Simulation summary

Li3HF2 (space group P-3m1, No. 164); DFT-PBEsol; calculated band gap: 5.01 eV
AuIr2Y3 (space group P4/mmm, No. 123); DFT-r2SCAN; resistivity from phonons at 300 K (in the basal plane): 13.10 μΩ cm; resistivity from phonons at 300 K (along c): 13.17 μΩ cm; electrons' mean free path at 300 K: 11.54 nm
Pt2La2SbAs (space group C2/m, No. 12); MACE-MPA-0 (machine-learned potential) (remark: doubtful: the cell and its end members may not have kept one structure); energy of mixing from LaPtAs and LaPtSb in the P63/mmc structure: 6.952 meV/atom
In2AlBAs4 (space group Amm2), +2.25% biaxial strain in the (001) plane; DFT-r2SCAN (remark: without LO-TO splitting); top optical phonon: 506 cm-1
AuPtTi6 (space group Pm-3, No. 200), on the lattice of Ti6PtIn; DFT-r2SCAN; phonon-limited resistivity at 300 K: 68.7 μΩ cm
ScBaSiF (space group P4/nmm, No. 129); MN15; calculated band gap: 2.78 eV
KRbLaBiSe4 (space group P2/m); DFT-r2SCAN (remark: without LO-TO splitting); top optical phonon: 167 cm-1
Ba3PtO4 (space group I4/mmm); DFT-r2SCAN; lowest optical phonon at the zone centre (negative if imaginary): 22.54 cm⁻¹
Bi3Sn4Mg2As (space group Cm, No. 8); DFT-r2SCAN; density of states within about 0.4 eV of the Fermi level: 0.309 states/eV per atom
anti-CdI2-type dititanium monoxide; DFT-HSE06 (remark: without LO-TO splitting); top optical phonon: 505 cm-1
Ca3SiF2 (space group Cmcm); DFT-r2SCAN; energy of formation: -2.33 eV/atom
Cu2Ni (space group Cmcm, No. 63), on the lattice of TiCu2; DFT-r2SCAN; highest zone-centre vibration of the computed cell: 171.0 cm⁻¹
LaAuO3 (space group R-3c); AM05; calculated band gap: 0.00 eV
NbS2 (space group R-3m); rVV10; volume: 20.4 Å³/atom
SrBa4O5 (space group I4/m, No. 87); DFT-PBEsol; volume: 19.9 Å³/atom
Zn3CaSeTe3 (space group R3m, No. 160), at 6 GPa; DFT-PBEsol (remark: without LO-TO splitting); top optical phonon: 270 cm-1
In2PSb (space group C2/m, No. 12); DFT-PBEsol; density: 6.669 g/cm³; mean distance to the nearest neighbour: 2.807 Å; lattice constant a: 6.818 Å; lattice constant b: 3.924 Å; lattice constant c: 7.462 Å; β of the conventional cell: 107.5 °
RbLi2SbBr6 (space group R-3), -0.8% biaxial strain in the (0001) plane; mBEEF; volume: 34.4 Å³/atom
Pd2InAl (space group P63/mmc); HISS; calculated band gap: 0.00 eV
AlCuSTe (space group Cc, No. 9); PET-OMAD-S+D3(BJ) (machine-learned potential); volume: 21.3 Å³/atom
Al2TaTi3N2 (space group P3m1, No. 156); PET-MAD-S 1.6 (machine-learned potential); energy of formation: -1.18 eV/atom
ScGd3O (space group Pm-3m, No. 221), -1.2% biaxial strain in the (001) plane; DFT-HSE06 (remark: not the ground state); calculated band gap: 0.00 eV
GaAlY6Se4 (space group C2/m, No. 12); PET-MAD-S 1.6 (machine-learned potential); energy of formation: -1.60 eV/atom
CuYOS (space group P4/nmm, No. 129); DFT-HSE06; calculated smallest direct gap: 2.922 eV
CdTiMg2 (space group P4/mmm, No. 123); DFT-HSE06 (remark: not the ground state); elastic constant C13: 35.92 GPa; elastic constant C33: 87.36 GPa; elastic constant C44: 47.30 GPa; largest spin moment on one atom: 1.704 μB; Poisson's ratio (Hill average): 0.222
half-Heusler PbPtHf; rSCAN; calculated band gap: 0.83 eV
KCuCl2 (space group I-42d), -1.5% biaxial strain in the (001) plane; DFT-r2SCAN; lowest optical phonon at the zone centre (negative if imaginary): 42.72 cm⁻¹; mean electronic relative permittivity: 3.124; long-wavelength refractive index (mean over directions): 1.768
Nb2CuSb3 (space group P-4m2, No. 115), -0.75% uniaxial strain along [001]; PBEsol+DMFT; largest lasting moment of a d shell in the paramagnet: 0.184 μB; largest instantaneous moment of a d shell: 1.766 μB; mass enhancement of the quasiparticles: 1.134
Mg3CaSe4 (space group Cm, No. 8), -1.2% uniaxial strain along [010]; HSE12s; calculated smallest direct gap: 3.593 eV
Hf2PdAg (space group Fm-3m); DFT-r2SCAN; lowest optical phonon at the zone centre (negative if imaginary): 56.24 cm⁻¹
AuSbAs2 (space group I-42d, No. 122); DFT-HSE06; calculated band gap: 0.00 eV
Sr2RbO6At (space group R-3, No. 148); DFT-r2SCAN; energy of formation: -1.78 eV/atom